DFT results

Compound	Symmetry	Method	N(E_F) [per eV per atom]
Sr2Zn2Al	Immm	r²SCAN	0.59
La₄RuZn	F4̄3m	r²SCAN	1.00
Ba₈Ga₂Sn	C2/m	r²SCAN	0.43
Cu₂Ni₃Se₈	C2/m	r²SCAN	0.40
Mg₃Zn₂Ga₂	Immm	r²SCAN	0.27
RhCu₅	Cmmm	r²SCAN	0.43
Sc3Rh2PdGa3	P-62m	r²SCAN	0.60
YMg₆Al	Amm2	r²SCAN	0.53
Ba₂In₃GaAl₄	P4̄m2	r²SCAN	0.22
TaMn4Pt15	P4/mmm	r²SCAN	0.64
Sc3TiRu4	R-3m	r²SCAN	0.66
MnCo₄Zn₂	Cmmm	r²SCAN	0.69
AgNiPtO₄	Imma	r²SCAN+U	0.24
Na6Au7Cd16	Fm-3m	r²SCAN	0.35
MnPd₂Ag	P4/mmm	r²SCAN	0.31
TiPdZn	P-3m1	r²SCAN	0.35
Zr₃Mn₈Zn	P3m1	r²SCAN	0.72
La₂Pd₄CuZn₃	P4̄m2	r²SCAN	0.45
WMnB	Pnma	r²SCAN	0.30
BaSrSb₂As₂	Pm	r²SCAN+rVV10	0.29
Mg₃Ru₅P₄	Pm	r²SCAN	0.46
Hf₃MoFe₈	R3m	r²SCAN	0.55
Ti4NbFe5	P4/mmm	r²SCAN	0.40
CaTi₄S₈	R3̄m	r²SCAN	0.36